| formula | symmetry | system | method | remark | isotropic ²⁷Al hyperfine coupling a [MHz] | axial ²⁷Al hyperfine coupling b (A∥ = a + 2b) [MHz] |
|---|---|---|---|---|---|---|
| wurtzite aluminum nitride | - | complex of substitutional carbon on the nitrogen site and substitutional carbon on the nitrogen site (CN–CN), charge +3, spin 1/2, about Cs symmetry, nucleus: Al with 4 N at 1.87 to 1.91 Å, 3.8 Å from the atom with the most spin, mean of 2 alike | DD-PBE0 on HSE06 geometries | the isotropic part lacks core polarization | 4.76 | 0.41 |
| α-Al2O3 | R-3c | interstitial Ta, charge +1, spin 1, about S6 symmetry, nucleus: Al with 6 O at 1.82 to 2.01 Å, 2.87 Å from the atom with the most spin, mean of 6 alike | DD-PBE0 on HSE06 geometries | the isotropic part lacks core polarization | 1.80 | 0.65 |